compound; system; method; remark; initial-state O 1s binding-energy shift (relative to its element's mean in the defect-free film) [eV]; initial-state O 1s binding-energy shift (relative to the same atom without the defect) [eV]
amorphous InGaZnO4 of low density (5.24 g/cm³); "O atom (bonded to 2 Ga and 1 Zn; 3.50 Å from the defect) at an O vacancy holding one H (charge -1; as H on metal; the missing O was bonded to 1 In and 2 Zn; nearest metals Zn at 1.9 Å, In at 2.4 Å, Zn at 2.8 Å, Ga at 3.2 Å and Ga at 3.4 Å)"; DFT (r2SCAN); "not checked against measurements; a learned potential made the glass; metals trap two of the electrons, and in HSE06 such forms are almost never as stable as charge +1; without the cell's charged background, about 0.2 eV higher per unit of positive charge; with the core hole its sign may differ"; 0.55; 0.59